* BaIr2As2 [I4/mmm, No. 139]: rev-vdW-DF2 bulk modulus K 91 GPa
* Ir2Ag3 [R-3m]: HSE12s C33 265.1 GPa, C44 36.88 GPa, Voigt-Reuss-Hill Poisson ratio ν_VRH 0.342, longitudinal sound velocity vl (polycrystalline) 4.237 km s⁻¹, speed of sound (shear waves, polycrystal) 2.077 km s⁻¹, Debye temperature from elastic wave velocities 277.5 K
* IrPdO2 [R-3m, No. 166]: vdW-DF3-opt1 density of states N(E) averaged over approximately EF ± 0.2 eV 0.280 states/eV per atom, avg. Fermi velocity vF 3.298 10⁵ m/s
* In2BiPO8 [Immm, No. 71]: HSE06 (remark: doubtful: the cell and its end members may not have kept one structure) ΔE_mix vs. Cmmm InBiO4 and Cmmm InPO4 39.31 meV per atom
* ZrV4Mo [F-43m, No. 216]: r2SCAN density ρ 7.101 g cm⁻³, average distance from each atom to its closest neighbor 2.669 Å, unit cell dimension a 7.151 Å, ⟨dNN⟩ (Mo site, 16-fold coordination) 2.998 Å
* YMgLa2 [Fm-3m, No. 225], on the lattice of CaMgLa2: BLYP density of states N(E) averaged over approximately EF ± 0.2 eV 1.541 states/eV per atom, avg. Fermi velocity vF 2.689 10⁵ m/s
* RbKPdBr4 [Pmmm, No. 47], at 3 GPa: HSE06 minimum optical phonon frequency ω_min at the Γ point (imaginary modes negative) 67.34 cm⁻¹
* Ta2VPt [P4/mmm, No. 123]: PBEsol bulk modulus K 235 GPa
* LiIrSe2 [P-3m1, No. 164]: SevenNet-l3i5 (machine-learned potential) G_VRH 17.93 GPa, VRH Young's modulus 48.02 GPa, C11 104.9 GPa, C12 47.85 GPa, C13 28.33 GPa, C33 57.65 GPa
* LiAuAs2 [C2/m, No. 12], on the lattice of LiAuP2: r2SCAN+rVV10 computed energy band gap 0.30 eV
* CsRbLi4Sb2 [Pmm2, No. 25]: HSE06 ΔEf -0.65 eV per atom
* Cs2MoOF5 [I4mm], -3.6% biaxial strain in the (001) plane: PBEsol0 (remark: without LO-TO splitting) ω_max(Γ) 993 cm⁻¹